DFT results

At the rev-vdW-DF2 level, NiCp adsorbed on Al/Ni-terminated NiAl(110) precovered with 12.2 Al per nm² (1.64 nm² surface supercell) shows a shortest adsorbate-to-substrate Ni–Al bond distance of 2.36 Å, a shortest bond between an Ni atom of the adsorbate and an Ni atom of the surface of 2.77 Å, a shortest adsorbate-to-substrate C–Al bond distance of 2.12 Å, a longest carbon-carbon bond length in the adsorbate of 1.48 Å and a largest Ni-C bond length inside the adsorbate of 2.25 Å.